compound	symmetry	system	method	result
AlCoLa3S7	P63, no. 173	spins ferromagnetic	PBEsol	highest spin magnetic moment among all atomic sites 0.766 μ_B
Al7Co2Fe2	C2/m, no. 12	-	r2SCAN	a 6.099 Å; unit-cell edge length b 7.551 Å; cell length c 6.450 Å; density 4.788 g cm⁻³; mean nearest-neighbour (NN) spacing 2.412 Å; conventional-cell β 102.3 deg
In9Cu3SrBa2	Fmm2, no. 42	-	PBEsol	formation enthalpy -0.33 eV per atom
Zn4RuY	F-43m, no. 216	-	OFR2	formation enthalpy -0.31 eV per atom